Crystal  Space group  Case  Theory  Remark  Equilibrium activation energy for diffusion by the Ni vacancy mechanism, relative to its most stable site (Ni-rich limit) [eV]  Al-rich equilibrium activation enthalpy of diffusion via V_Ni, with its most stable site as the zero of energy [eV]
Ni2Al3  P-3m1  dissolved Hf, rich limits set by the pure elements or spontaneous vacancies, ignoring other compounds  PBEsol on r2SCAN geometries  the same calculation in r2SCAN missed its lab check; may not be converged with the cell's size; this route is in doubt  6.63  2.49